DFT results

pseudomorphic Ni on Re(0001)
functional: DFT-PBEsol
remark: the same calculation in r2SCAN+rVV10 missed its lab check on wetting
formation energy per atom of monolayer 1 relative to the unstrained bulk metal (negative = wetting): -0.13 eV
formation energy per atom of monolayer 2 relative to the unstrained bulk metal: 0.34 eV
formation energy per atom of monolayer 3 relative to the unstrained bulk metal: 0.30 eV
γ(1 ML/substrate) − γ(bare substrate), with μ_metal = E_bulk: -0.31 J m⁻²
monolayer binding energy per adatom, relative to atoms in vacuum, for the first ML (> 0 if bound): 5.58 eV
burial energy per atom of the first monolayer, below the substrate's top layer: 0.64 eV